Calculated properties

BiPbPtO6 (space group P312, trigonal)
functional: GGA-PBEsol
density of states within about 0.2 eV of the Fermi level: 0.360 states/eV per atom
shear modulus (Hill average): 42.87 GPa
Young's modulus (Hill average): 110.0 GPa
elastic constant C11: 196.7 GPa
elastic constant C12: 96.84 GPa
elastic constant C13: 56.06 GPa

ZrTiSi2 (space group Amm2)
functional: SG4
density of states within about 0.2 eV of the Fermi level: 0.328 states/eV per atom
mean Fermi velocity: 3.840 10⁵ m/s
Drude plasma energy (mean over directions): 3.244 eV
resistivity times mean free path, ρλ (mean over directions): 23.02 10⁻¹⁶ Ω m²

NbWS2Te2 (space group P-6m2)
functional: r²SCAN+rVV10
density of states within about 0.2 eV of the Fermi level: 0.808 states/eV per atom

Ru3Ti2Y (space group P4/mmm, tetragonal)
functional: r²SCAN
density of states within about 0.2 eV of the Fermi level: 0.325 states/eV per atom

Ti3Si (space group Pm-3n, cubic)
functional: r²SCAN
density of states within about 0.2 eV of the Fermi level: 1.407 states/eV per atom

InGeSb (space group R-3m, rhombohedral)
functional: SG4
density of states within about 0.2 eV of the Fermi level: 0.194 states/eV per atom

NbNiGe (space group P-62m)
functional: HSE
density of states within about 0.2 eV of the Fermi level: 0.447 states/eV per atom

B2 RuV (space group Pm-3m, cubic)
functional: optB86b-vdW+SOC
density of states within about 0.2 eV of the Fermi level: 1.679 states/eV per atom